DFT results

CdPb₂HgSTe₃ (space group Pm)
functional: PET-OMAD-S (machine-learned potential)
remark: doubtful: the cell and its end members may not have kept one structure
formation energy referenced to the Pm phases of Cd₃HgSTe₃ and Pb₃HgSTe₃: 21.03 meV atom⁻¹